Computed values

We ran r²SCAN+SOC on Hf substituting for Zr in ZrPd3Ge2 (Pmc21) (1 in 4) and found that its electronic density of states near the Fermi level (within about 0.4 eV) is 0.512 states/eV per atom.
When the (001) surface of KCl3 (P-1) (22.8 Å film) is calculated with PBEsol, the ionization energy is 7.1 eV.
When a Li dopant on a Ni site (site 2 of 7) in Cu$_3$Ni$_{13}$ (Amm2) (1 in 26) is calculated with r2SCAN, the unit-cell parameter a is 6.974 Å, the unit-cell parameter b is 6.990 Å, the lattice parameter c is 7.008 Å, the average distance from the dopant site to its 12 nearest neighbors is 2.481 Å and the relative change in mean atomic volume is 0.072 %.
We ran MACE-MPA-0 (machine-learned potential) on neutral Zr on the Mg site (site 1 of 5) in ZrMg$_{14}$Ca (P4/mmm) (32-atom cell, from the pure elements) and found that its energy of formation is 0.2 eV.
When AuYO$_2$ (10$\bar{1}$0) (P6$_3$/mmc) (15.3 Å film) is calculated with LDA, the electron affinity is 3.0 eV.
We ran LDA on neutral Al on the Ru site in Al$_3$Ni$_2$Ru (P$\bar{3}$m1) (36-atom cell, from the pure elements) (remark: doubtful: it includes the strain energy of another functional's geometry) and found that its energy of formation is 1.1 eV.
When a freestanding sheet of SnSSe is calculated with PBEsol, the ionization energy is 6.1 eV.
We ran r2SCAN on a (10-10) film of Rb2LiCrI6 (about 14 Å thick (on the ordered crystal's own axes)) and found that its net magnetic moment μ is 0.3 μB/atom.
When Tl$_2$YNaCl$_6$ (11$\bar{2}$0) (R$\bar{3}$) (15.0 Å film) is calculated with r2SCAN, the surface formation energy is 0.3 J/m^2.
When La2CrFeB8 (Amm2) is calculated with r2SCAN, the ΔH$_f$ is -0.4 eV per atom.
We ran PBEsol on GaMg$_2$Ag$_2$Y$_2$ (Cm) and found that its v$_L$ (polycrystal) is 4.241 km/s, its aggregate shear-wave velocity V$_S$ is 2.135 km/s and its elastic Debye temperature θ$_D$ is 257.0 K.
When CuNi$_8$ (110) (I4/mmm) (20.8 Å film) is calculated with SOGGA, the electronic density of states near the Fermi level (within about 0.2 eV) is 1.744 states/eV per atom, the spin polarization near the Fermi level is -78.37 % and the maximum atom-resolved spin moment is 0.712 Bohr magnetons.